tetragonal YGdO<sub>2</sub>Te [I4mm] | r²SCAN | nearest neighbours (Y–O) 2.24 Å | nearest neighbours (Gd–O) 2.27 Å | nearest neighbours (Gd–Te) 3.45 Å
Tl2Fe(SO4)2·6H2O [P21/c] | r²SCAN+U | field gradient Vzz (Tl) -3.68 ×10²¹ V/m² | field gradient's asymmetry (Tl) 0.57 | field gradient Vzz (Fe) 17.6 ×10²¹ V/m² | field gradient's asymmetry (Fe) 0.26 | field gradient Vzz (S) -0.77 ×10²¹ V/m² | field gradient's asymmetry (S) 0.59
V2NiRu [P4/mmm] | r²SCAN | states at the Fermi level per eV per atom of its element (V 3d) 1.16 | states at the Fermi level per eV per atom of its element (Ni 3d) 0.55 | states at the Fermi level per eV per atom of its element (Ru 4d) 0.42
monoclinic Ga<sub>3</sub>Ta<sub>4</sub>Y<sub>2</sub>N<sub>3</sub> [C2/c] | r²SCAN | electrons per atom (filled shells, Y 4d) 2.0 | band centre from the Fermi level (filled shells, Y 4d) -3.02 eV | electrons per atom (filled shells, Ta 5d) 3.6 | band centre from the Fermi level (filled shells, Ta 5d) -3.40 eV | electrons per atom (filled shells, Ga 4s) 1.0 | band centre from the Fermi level (filled shells, Ga 4s) -7.24 eV